Calculated properties

We ran RPBE at r²SCAN's lattice on the P_In-Mg_In associate in zincblende indium phosphide [F-43m] (charge -1, C1 symmetry, local vibrational mode: the 3rd highest of 14 found about its light atoms) (remark: further local modes may be missing) and found that its ω_harm (64-site cell, 1 k-point) is 379 cm^-1. We ran RPBE//rev-vdW-DF2 on NiCl2* → NiCl* + Cl* on H-precovered, Si-terminated NiSi2(111) (7.8 H/nm²) (surface cell area 1.15 nm²) (remark: an adsorbed state may be short-lived; the layer rearranges into a higher form than its reference, and a lower one may exist) and found that its reverse activation barrier from the separately adsorbed products is 0.79 eV. We ran r²SCAN+rVV10 on the polar Pca2₁ phase of ZrO2 with 6.25 cat.% Ga and compensating vacancies on 1.56% of O sites (film constrained in plane to the (001) net of the polar phase, biaxially strained by 0%, own lowest-energy orientation, alloy modeled by one Zr30Ga2O63 SQS) and found that its Ga effective coordination number is 4.9, its mean interatomic distance from Ga to its bonded neighbors is 1.959 Å, its Zr effective coordination number is 6.6, its mean interatomic distance from Zr to its bonded neighbors is 2.139 Å, its O effective coordination number is 3.3 and its mean interatomic distance from O to its bonded neighbors is 2.127 Å. We ran HISS on germanium on the hafnium site near the interface of a-HfO2 on a-SiO2 (a-HfO2 side, 0.1 Å from interface 2, site with 7 O nearest neighbors) (remark: one site in one model; a metastable level in HSE06; includes a wider rearrangement of the stack; involves a charge at which the stack's own anions bond to each other; not converged with the cell's size; the same calculation in HSE06 missed its lab check) and found that its E(+2/+1) − EV, with EV of amorphous HfO2 is 2.43 eV. When Si_Sb at the Ga core of the 30° Shockley partial dislocation in gallium antimonide [F-43m] (Burgers vector 1/6⟨112⟩, line along ⟨110⟩, glide plane (111), core structure: glide set, with its core atoms paired along the line, one defect per 17.3 Å of line) is calculated with r2SCAN (remark: this method missed its lab check in Si; includes the potential of a charged line, which depends on the cell), the defect–dislocation interaction energy, attraction counted as positive, Fermi energy 0.09 eV above the valence band edge is -0.01 eV and the defect–dislocation interaction energy, attraction counted as positive, Fermi energy 0.36 eV above the valence band edge is -0.01 eV. When TaCl5 adsorbed on the Si-terminated TaSi2(10-12) surface precovered with 11.8 Si atoms/nm² (surface cell area 1.53 nm²) is calculated with RPBE//rev-vdW-DF2 (remark: the same calculation in rev-vdW-DF2 missed its lab check on clean surfaces; a ligand has nearly left the adsorbed molecule; the clean surface was searched harder than the layer), the coverage-induced change in adsorption energy from the clean surface (positive if weaker) is 0.05 eV. We ran G0W0@ωB97X-D3(BJ)//ωB97X-D3(BJ) on gaseous WSF4 (name: tetrafluorosulfidotungsten) (remark: not checked against measurements) and found that its binding energy of occupied level 7 counted down from the HOMO, degenerate levels counted once is 17.1 eV, its binding energy of occupied level 8 counted down from the HOMO, degenerate levels counted once is 17.8 eV, its binding energy of occupied level 9 counted down from the HOMO, degenerate levels counted once is 17.8 eV, its binding energy of occupied level 10 counted down from the HOMO, degenerate levels counted once is 18.3 eV, its binding energy of occupied level 11 counted down from the HOMO, degenerate levels counted once is 22.3 eV and its binding energy of occupied level 12 counted down from the HOMO, degenerate levels counted once is 36.8 eV. We ran HSE06 on the Mg_Ga-Al_Ga associate in beta-gallium(III) oxide (ground-state configuration in each charge state) (remark: not checked against measurements) and found that its change in defect formation energy at -1.5% volumetric strain under hydrostatic deformation, charge state -1, Fermi level at the VBM is -8 meV, its change in defect formation energy at +1.5% volumetric strain under hydrostatic deformation, charge state -1, Fermi level at the VBM is 3 meV, its ΔE_form (-2% biaxial strain, (001) plane, q = -1, EF at VBM) is -15 meV, its ΔE_form (+2% biaxial strain, (001) plane, q = -1, EF at VBM) is -112 meV, its change in defect formation energy at -1% strain under uniaxial stress along [100], charge state -1, Fermi level at the VBM is 2 meV and its change in defect formation energy at +1% strain under uniaxial stress along [100], charge state -1, Fermi level at the VBM is -4 meV.